Simulation summary

[r2SCAN+rVV10] F8PbZr in P-1, no. 2: enthalpy of formation = -3.08 eV atom⁻¹
[r2SCAN+rVV10] MDH in Pna21, no. 33: enthalpy of formation = -1.87 eV atom⁻¹ [measured: Mg(OH)2 (P-3m1): formation enthalpy -924.54 kJ/mol (298.15 K)]
[PBE] CsTl4I5 in R-3m: enthalpy of formation = -0.81 eV atom⁻¹
[r2SCAN+rVV10] In2S6Zn3 in P3m1, no. 156, treated as non-magnetic: enthalpy of formation = -0.81 eV atom⁻¹
[r2SCAN] CuBS2 in Pna21: enthalpy of formation = -0.44 eV atom⁻¹
[r2SCAN] Mn2Ni3P3 in I4/mmm, no. 139: enthalpy of formation = -0.56 eV atom⁻¹
[r2SCAN+U] TlMnO3 in P-1: enthalpy of formation = -1.43 eV atom⁻¹
[r2SCAN] YBe3As3 in R-3: enthalpy of formation = -0.66 eV atom⁻¹